At the HSE06@PBE level, triclinic GaAlB<sub>2</sub>N<sub>4</sub> (P1) (P1 order with 58% unlike pairs) shows a calculated band gap of 4.5 eV. At the GGA-PBEsol level, L12 Pd<sub>3</sub>Pt (on the lattice of Pd3Fe) shows a calculated band gap of 0.0 eV.